According to PBEsol, Ti3Rh6SnGe2 (#71) has an E_f of -0.80 eV/atom.

At the PBEsol level, Ge6Se5 (#12) shows an E_f of -0.06 eV/atom.